DFT results

non-polar orthorhombic HfO$_{2}$ (space group Pbcn) doped with 6.25 cat.% Sn, polar-phase (111) in-plane lattice, ε$_{∥}$ = +2%, this phase in its lowest-energy epitaxial orientation, single quasirandom Hf$_{30}$Sn$_{2}$O$_{64}$ supercell / HSE06 on r²SCAN+rVV10 geometries (remark: not checked against measurements) / theoretical energy band gap (counting any defect levels) 6.15 eV
antipolar Pbca HfO$_{2}$ with a cation-site Sr fraction of 3.12% and O-site vacancy fractions of 1.56% compensating plus 1.56% uncompensated, unstressed, disorder represented by a single Hf$_{31}$SrO$_{62}$ quasirandom cell / HSE06 on r²SCAN+rVV10 geometries (remark: not checked against measurements) / theoretical energy band gap (counting any defect levels) 2.58 eV
Sc-doped, O-deficient tetragonal HfO$_{2}$ (P42/nmc) with Sc on 12.5% of cation sites and compensating vacancies on 3.12% of O sites, polar-phase (111) in-plane lattice, ε$_{∥}$ = -2%, this phase in its lowest-energy epitaxial orientation, single quasirandom Hf$_{28}$Sc$_{4}$O$_{62}$ supercell / HSE06 on r²SCAN+rVV10 geometries (remark: not checked against measurements; the tetragonal cell is distorted, and is tetragonal only on average) / theoretical energy band gap (counting any defect levels) 5.95 eV
antipolar orthorhombic (Pbca) Hf0.5Zr0.5O2 with Sn on 6.25% of the cation sites, clamped to the polar phase's (111) plane at 0% biaxial strain, in its own lowest orientation, one quasi-random Hf15Zr15Sn2O64 cell / r²SCAN+rVV10 (remark: not checked against measurements) / theoretical energy band gap (counting any defect levels) 4.33 eV
layered hexagonal (held flat) AlN with As on 2.08% of the anion sites, stress-free, Al48N47As cell / HSE06 on r²SCAN+rVV10 geometries (remark: this method missed its lab check) / theoretical energy band gap (counting any defect levels) 4.18 eV
a bilayer of SnSSe (Se-Sn-S from the bottom) on ZrSe2 in AbC AbC stacking, sites lettered from the bottom, anions in capitals, strained to a common lattice / optB86b-vdW (remark: not checked against measurements) / theoretical energy band gap 0.29 eV
vacancy-compensated Pr-doped ZrO$_{2}$ (monoclinic, P21/c) with 12.5% Pr on cation sites and 3.12% vacancies on O sites, unstressed, disorder represented by a single Zr$_{28}$Pr$_{4}$O$_{62}$ quasirandom cell / r2SCAN meta-GGA (remark: not checked against measurements; 4f levels left out) / theoretical energy band gap (counting any defect levels) 4.06 eV
zinc- and germanium-codoped wurtzite AlN, with 4.17% and 4.17% of cation sites occupied, respectively, zero stress, single Al$_{44}$Zn$_{2}$Ge$_{2}$N$_{48}$ SQS, homogeneous polarization switching via the nonpolar h-BN-like phase / HSE06 on r²SCAN+rVV10 geometries / theoretical energy band gap (at the transition state) 4.08 eV
Li-doped rocksalt ZnO with 4.17% cation substitution and charge-compensating vacancies on 2.08% of the oxygen sites, unstressed, disorder represented by a single Zn$_{46}$Li$_{2}$O$_{47}$ quasirandom cell / r²SCAN+rVV10 (remark: the same calculation in HSE06 missed its lab check) / theoretical energy band gap (counting any defect levels) 1.32 eV
zinc-blende-type GaN alloyed with Sr and Hf at cation fractions of 4.17% and 4.17%, respectively, unstressed, disorder represented by a single Ga$_{44}$Sr$_{2}$Hf$_{2}$N$_{48}$ quasirandom cell / r2SCAN meta-GGA (remark: the same calculation in HSE06 missed its lab check) / theoretical energy band gap (counting any defect levels) 1.41 eV
layered hexagonal (held flat) GaN with Sr on 8.33% of the cation sites and Ge on 8.33% of the cation sites, stress-free, one quasi-random Ga40Sr4Ge4N48 cell / HSE06 on r²SCAN+rVV10 geometries (remark: this method missed its lab check) / theoretical energy band gap (counting any defect levels) 2.12 eV
wurtzite ZnO with Na on 16.7% of the cation sites and B on 16.7% of the cation sites, stress-free, one quasi-random Zn32Na8B8O48 cell, uniform polarization reversal through the layered hexagonal structure / HSE06 on r²SCAN+rVV10 geometries / theoretical energy band gap (at the transition state) 2.59 eV
perovskite BaZrO3 with 1 Al for Zr and 1 interstitial H in 8 formula units, lowest arrangement found, stress-free, space group Pm / HSE06 on r²SCAN+rVV10 geometries (remark: not checked against measurements; its symmetry isn't settled) / theoretical energy band gap 4.58 eV
perovskite CaTiO3 with 1 Zn for Ca in 8 formula units, stress-free, space group Pm / HSE06 on r²SCAN+rVV10 geometries (remark: not checked against measurements) / theoretical energy band gap 4.04 eV
antipolar orthorhombic (Pbca) ZrO2 with La on 6.25% of the cation sites and compensating vacancies on 1.56% of the O sites, clamped to the polar phase's (111) plane at -2% biaxial strain, in its own lowest orientation, one quasi-random Zr30La2O63 cell / HSE06 on r²SCAN+rVV10 geometries (remark: not checked against measurements) / theoretical energy band gap (counting any defect levels) 4.87 eV
polar orthorhombic (Pca21) ZrO2 with Nd on 6.25% of the cation sites and compensating vacancies on 1.56% of the O sites, (111) film at +2% biaxial strain, one quasi-random Zr30Nd2O63 cell / HSE06 on r²SCAN+rVV10 geometries (remark: not checked against measurements; 4f levels left out) / theoretical energy band gap (counting any defect levels) 4.88 eV
polar orthorhombic (Pca21) HfO$_{2}$ with Be on 3.12% of the cation sites and compensating vacancies on 1.56% of the O sites, (111) film with ε$_{xx}$ = ε$_{yy}$ = +2% in the film plane, one Hf$_{31}$BeO$_{63}$ SQS supercell, homogeneous reversal via space group Pbcm, O atoms traversing the cation planes / HSE06 on r²SCAN+rVV10 geometries / theoretical energy band gap (at the transition state) 4.94 eV
BaTiO$_{3}$ (perovskite, 8 f.u. cell, 4 La in place of Ba, 4 Sc in place of Ti), one SQS, stress-free, space group Cc / DFT (PBEsol) (remark: not checked against measurements) / theoretical energy band gap 2.63 eV
layered hexagonal (held flat) AlN with Ca on 8.33% of the cation sites and Ti on 8.33% of the cation sites, clamped to the wurtzite phase's (0001) plane at -2% biaxial strain, one quasi-random Al40Ca4Ti4N48 cell / HSE06 on r²SCAN+rVV10 geometries (remark: this method missed its lab check) / theoretical energy band gap (counting any defect levels) 2.26 eV
a bilayer of α-In2Se3-type Al2Te3 (fourfold side down) on α-In2Se3-type Al2Te3 (fourfold side up) in AcBbA BcCaB stacking, sites lettered from the bottom, anions in capitals / optB86b-vdW (remark: not checked against measurements) / theoretical energy band gap 0.77 eV
polar orthorhombic (Pca21) Hf$_{0.5}$Zr$_{0.5}$O$_{2}$ with Er on 6.25% of the cation sites and compensating vacancies on 1.56% of the O sites, (111) epitaxial film, 0% biaxial strain, alloy modeled by one Hf$_{15}$Zr$_{15}$Er$_{2}$O$_{63}$ SQS / HSE06 on r²SCAN+rVV10 geometries (remark: not checked against measurements; 4f levels left out) / theoretical energy band gap (counting any defect levels) 4.89 eV
monoclinic (P21/c) Hf0.5Zr0.5O2 with Ga on 9.38% of the cation sites and P on 9.38% of the cation sites, stress-free, one quasi-random Hf13Zr13Ga3P3O64 cell / HSE06 on r²SCAN+rVV10 geometries (remark: not checked against measurements) / theoretical energy band gap (counting any defect levels) 5.14 eV
polar orthorhombic (Pca21) ZrO$_{2}$ with Sc on 9.38% of the cation sites and V on 9.38% of the cation sites, unstressed, disorder represented by a single Zr$_{26}$Sc$_{3}$V$_{3}$O$_{64}$ quasirandom cell / DFT (PBEsol) (remark: not checked against measurements) / theoretical energy band gap (counting any defect levels) 1.80 eV
tetragonal (P42/nmc) Hf0.5Zr0.5O2 with Ge on 6.25% of the cation sites and Ce on 6.25% of the cation sites, stress-free, one quasi-random Hf14Zr14Ge2Ce2O64 cell / HSE06 on r²SCAN+rVV10 geometries (remark: not checked against measurements) / theoretical energy band gap (counting any defect levels) 4.07 eV